Simulation summary

[PET-OMat-S (machine-learned potential)] 3R-gallium(II) selenide (remark: doubtful: it includes the strain energy of another functional's geometry): E_form = -0.58 eV atom⁻¹; vs lab value: GaSe (phase not stated): formation enthalpy = -145 kJ/mol, or -0.7514 eV/atom (single crystal, 298.15 K, combustion and synthesis calorimetry)
[PET-OMAD-S (machine-learned potential)] SnSi4GeC6 in Cm: G_VRH = 139.6 GPa, Young's modulus (Voigt–Reuss–Hill average) = 336.6 GPa, highest phonon frequency at q = 0 for the cell used in the calculation = 855.1 1/cm, energy relative to the composition-weighted average of SnSi5C6 and SnGe5C6 in their Cm forms = 10.69 meV per atom, Poisson's ratio ν_H in the Hill approximation = 0.205, Vickers hardness predicted by an empirical model = 21.09 GPa
[PBEsol] In2Ti4CN in P-3m1, neutral In vacancy, vs. pure elements, 32 atoms/cell: ΔE_f = 2.46 eV
[PET-OMat-S (machine-learned potential)] LuY3La2O9 in Cm, neutral Lu-on-Y antisite defect (site 3 of 3), vs. pure elements, 30 atoms/cell: ΔE_f = -0.23 eV